First-principles data

r2SCAN+D3(BJ) gives GaSe in #12 (remark: without LO-TO splitting) a highest optical phonon frequency at Γ of 313 cm⁻¹. Experiment gives GaSe (ε, P-6m2) a highest zone-centre phonon of 308 cm⁻¹ (298 K, A1' mode, Raman).

PBEsol gives Sc2TiRu3Si3 in Amm2 a min. optical phonon freq. at Γ (imag. as negative) of 150.0 cm⁻¹, a dimensionless electron–phonon coupling λel-ph of 0.385 and an electron MFP at 300 K of 4.144 nm.

HSE06 predicts that Ru3Nb2La in #123 (+1.6% biaxial strain in the (100) plane) has a computed VBM–CBM gap of 0.00 eV.

LDA gives Be4S3O in #8 a computed VBM–CBM gap of 2.31 eV.

r²SCAN predicts that CdSe in #194 (remark: doubtful: it includes the strain energy of another functional's geometry) has a formation energy of -0.61 eV per atom. Experiment gives CdSe (α (hexagonal), P63mc) a formation enthalpy of -136 kJ/mol (298 K).

mTASK predicts that GaInBP3 in #156 (+1% biaxial strain in the (0001) plane) has a computed VBM–CBM gap of 0.84 eV.

SCAN gives RuBiK2O6 in #225 (remark: doubtful: the run may have ended in a false, metastable or unconverged electronic or spin state) a magnetization M of 0.00 μ_B/atom.

r²SCAN predicts that Al2CO in #166 (at 12 GPa) has a volume strain εV of -5.127 %.